Calculated properties

[transition-state theory on rev-vdW-DF2//r2SCAN+rVV10 (no better than guessing on published processes)] pair of bare Ru(0001) and, as its reference, amorphous SiO2 with 4.1 OH/nm², initial uptake of tricarbonyl(1,3-cyclohexadiene)ruthenium after the inhibitor butanal (100 Pa; a full layer wherever it stays), under 10 Pa of precursor (remark: this method missed its lab check on sticking probabilities; first steps on ideal surfaces, not a film's selectivity; one patch of a glass that a learned potential made; the limits are for a further step that takes 1 s or no time; the slab has a lower form; this approach missed its lab check on selectivity; uptake on Ru(0001) may be too high; uptake on SiO2 may be too low): lower limit of log_10[R_uptake(Ru(0001))/R_uptake(SiO2)] at 150 °C = -10.5, lower limit of log_10[R_uptake(Ru(0001))/R_uptake(SiO2)] at 250 °C = -8.9, lower limit of log_10[R_uptake(Ru(0001))/R_uptake(SiO2)] at 350 °C = -7.8, upper end of the range of log10(rate on Ru(0001) / rate on SiO2) for uptake at 150 °C = -1.1, upper end of the range of log10(rate on Ru(0001) / rate on SiO2) for uptake at 250 °C = 0.5, upper end of the range of log10(rate on Ru(0001) / rate on SiO2) for uptake at 350 °C = -0.2